Q: What does r2SCAN+rVV10 give for C4 F6 O4 Ru1 in P-1?
A: The Ru atomic magnetic moment μ(Ru) is 0.75 μB.

Task: estimate the r2SCAN meta-GGA result for Ba1 O6 Sb1 V1 in P-31c.
Answer: elastic stiffness constant C11 211 GPa, elastic stiffness constant C12 115 GPa, elastic stiffness constant C13 52.1 GPa, elastic stiffness constant C33 106 GPa, elastic stiffness constant C44 33.3 GPa and elastic stiffness constant C15 19.4 GPa

Q: What does r2SCAN+rVV10 give for C7H6AgI2NS in P21/c?
A: The average partial charge on silver by Bader partitioning is 0.32 e, the average partial charge on carbon by Bader partitioning is 0.08 e, the average partial charge on nitrogen by Bader partitioning is -1.35 e, the average partial charge on hydrogen by Bader partitioning is 0.18 e, the average partial charge on sulfur by Bader partitioning is 0.47 e and the average partial charge on iodine by Bader partitioning is -0.52 e.

Task: estimate the r2SCAN meta-GGA result for Ag1 Mg5 in Cm.
Answer: average Bader volume per Mg atom 12.2 Å3 and average Bader volume per Ag atom 47.9 Å3

Task: estimate the r2SCAN meta-GGA result for Au1 Bi8 Ni3 in R-3.
Answer: nickel 3d density of states at the Fermi energy per eV per nickel atom 0.41, gold 5d density of states at the Fermi energy per eV per gold atom 0.087, bismuth 6s density of states at the Fermi energy per eV per bismuth atom 0.035 and bismuth 6p density of states at the Fermi energy per eV per bismuth atom 0.40

Q: What does r2SCAN meta-GGA give for Mg1 Ru4 Sn3 in I4/mmm?
A: The Re(ε) at 633 nm is 9.5 and the imaginary part of the dielectric function at 633 nm is 15.

Q: What does r2SCAN meta-GGA give for Ga9 Pd2 Y3 in Immm?
A: The average Bader volume per Y atom is 15.8 Å3, the average Bader volume per Pd atom is 20.0 Å3 and the average Bader volume per Ga atom is 18.2 Å3.

Q: What does HSE06 hybrid DFT give for yttrium dititanate in Cmc21?
A: The computed direct band gap is 5.04 eV and the computed Eg (with SOC) is 4.97 eV.